First-principles data

Fr2MoAgI6 (Fm-3m) / r2SCANh / highest spin moment of any atom 2.598 μB
MnTe (Cmc21) / HSE06 hybrid DFT / highest spin moment of any atom 4.617 μB; vs measured: MnTe (NiAs type, P63/mmc): ordered moment 5 μB (for Mn)
CuAgCoBr4 (I-4), +3% uniaxial strain along [110], other dimensions held / HSE06 hybrid DFT / highest spin moment of any atom 2.661 μB
SrMoF6 (P312), +1.6% biaxial strain in (11-20), no Poisson relaxation / N12-SX / highest spin moment of any atom 1.722 μB
RuAg3 (P-6m2), constrained to the RuRh3 lattice / DFT (PBEsol) (remark: doubtful) / highest spin moment of any atom 0.405 μB
NiGa2S4 (C2/m) / DFT-LDA / highest spin moment of any atom 0.917 μB
TaIrCoAl (R3m), -3% biaxial strain in the (110) plane / PBEsol+SOC / highest spin moment of any atom 1.204 μB / highest atom-resolved orbital moment mL in absolute value 0.051 μB
PtFe2Pd (P4/mmm) / HSE06 hybrid DFT / highest spin moment of any atom 3.489 μB